First-principles data

* MgCd4HgS6 (Cm, monoclinic), neutral Hg-on-Cd antisite (site 1 of 4), 36-atom simulation cell, with respect to the elemental phases: DFT (r2SCAN) formation enthalpy 1.22 eV
* LuPdSn (P31m, trigonal): DFT (PBEsol) DOS within ~0.4 eV of E_F 0.381 states/eV per atom
* Mg4IrCu2 (R-3m): MACE-MPA-0 (machine-learned potential) stiffness matrix element C44 31.23 GPa, ν_VRH 0.305, longitudinal acoustic velocity (polycrystalline average) 4.127 km s⁻¹, transverse sound velocity v_t of the polycrystalline aggregate 2.186 km s⁻¹, Debye temperature from elastic constants 281.3 K
* Co4PtNi3 (R3m), (11-20) surface, 3.8 Å film: DFT (r2SCAN) max. atomic spin moment m_s 2.155 μB
* PuP (Fm-3m): HSE12s calculated bandgap 0.00 eV; vs measured: band gap 0 eV (a metal, no gap)
* Ta3S5 (P1), Cl substituting for S (site 10 of 10), 10% Cl: GAM (remark: doubtful) total magnetic moment per cell 0.000 μB, max. atomic spin moment m_s 0.000 μB
* Zr2Mo3Si4 (P2_1/c, monoclinic): DFT (r2SCAN) DOS within ~0.4 eV of E_F 0.545 states/eV per atom
* MoSiGe (P3212): rSCAN formation energy per atom -0.22 eV atom⁻¹
* HfSnS2 (R-3m, rhombohedral), (11-20) face, 13.9 Å slab: TM (remark: doubtful: it includes the strain energy of another functional's geometry) specific surface energy 0.79 J m⁻²
* Al4Ga3B3P8As2 (Cm, monoclinic): DFT (r2SCAN) formation energy per atom -0.36 eV atom⁻¹
* Ca4PdIn (C2/c, monoclinic), (010) face, 13.8 Å slab: PET-MAD-S 1.6 (machine-learned potential) specific surface energy 0.55 J m⁻²
* Sr2Cu3O5 (Cmmm, orthorhombic), (100) face, 5.8 Å slab: BLYP (remark: doubtful: it includes the strain energy of another functional's geometry) specific surface energy 0.76 J m⁻²